DFT results

Ru migration by the interstitial mechanism in Ta (Im-3m) was studied in optB86b-vdW on r2SCAN geometries (remark: the same calculation in r2SCAN missed its lab check; a lower path may be missing), where its energy of the highest saddle above the substitutional guest equals 4.61 eV.
Interstitial Ru diffusion in W (Pm-3n, no. 223) was studied in optB86b-vdW on r2SCAN geometries (remark: the same calculation in r2SCAN missed its lab check), where its energy of the highest saddle above the substitutional guest equals 7.18 eV.